C<sub>2</sub>N<sub>7</sub>Na<sub>5</sub> (I4/mmm)
functional: r2SCAN+rVV10
D<sub>calc</sub>: 2.19 g/cm^3
energy relative to competing phases: -3 meV per atom
cohesive energy: 4.39 eV per atom

CoNiSi<sub>4</sub> (P4/mmm)
functional: r2SCAN meta-GGA
D<sub>calc</sub>: 5.04 g/cm^3
cohesive energy: 5.10 eV per atom
DOS at E<sub>F</sub>: 0.17 per eV per atom

CsCu2Cl3 (Cmcm)
functional: r2SCAN meta-GGA
D<sub>calc</sub>: 3.83 g/cm^3
cohesive energy: 3.23 eV per atom

MoO<sub>6</sub>Rh<sub>2</sub> (P4<sub>2</sub>/mnm), spin polarisation off
functional: r2SCAN+U
D<sub>calc</sub>: 6.85 g/cm^3
DOS at E<sub>F</sub>: 0.114 per eV per atom